Calculated properties

c-boron nitride, C incorporated on the N sublattice | DD-RSH-CAM | closest carbon–boron distance, charge state +1 1.58 angstrom | carbon displacement from the lattice site in the +1 charge state 0.08 angstrom | closest carbon–boron distance, charge state 0 1.55 angstrom | carbon displacement from the lattice site in the 0 charge state 0.07 angstrom